uncovered (111) face of copper, surface Cu atom (bonded to 9 Cu, and to N of the adsorbate; 0.2 Å above the adsorbate-free surface's top heavy atom; one of 3 alike) beside reacted Sn(NMe2)4 (split into C6H18N3Sn (on Cu) and C2H6N (on Cu)), θ = 0.67 nm⁻² by RPBE ΔSCF on r2SCAN+rVV10 geometries (remark: its lab check passed, but had no case like this; other products may be lower) -> BE(Cu 2p3/2) relative to the Fermi edge with single-line experimental calibration 932.48 eV, Cu 2p3/2 relative binding energy (substrate line set to zero) -0.33 eV